Calculated properties

According to B2GP-PLYP-D3(BJ)//ωB97X-D3(BJ), the gas-phase ion-pair formation e⁻ + YCp3 → YCp2⁺ + Cp⁻ + e⁻ (remark: not checked against measurements) has a thermodynamic energy threshold E_thr at 0 K of 7.13 eV.
According to B2GP-PLYP-D3(BJ)//ωB97X-D3(BJ), the gas-phase dissociative electron attachment e⁻ + TiCpF3 → TiF3⁻ + Cp (remark: not checked against measurements) has a thermodynamic energy threshold E_thr at 0 K of 2.36 eV.
At the ωB97M-V//ωB97X-D3(BJ) level, the process e⁻ + YCl2(NCO) → YCl2⁻ + NCO (DEA, gas phase) (remark: not checked against measurements) shows a thermodynamic energy threshold E_thr at 0 K of 3.74 eV.
At the B2GP-PLYP-D3(BJ)//ωB97X-D3(BJ) level, the gas-phase electron–MoHF4 collision process yielding the MoHF3⁺ fragment ion, a neutral F atom and 2 free electrons (remark: not checked against measurements) shows a thermodynamic energy threshold E_thr at 0 K of 13.33 eV.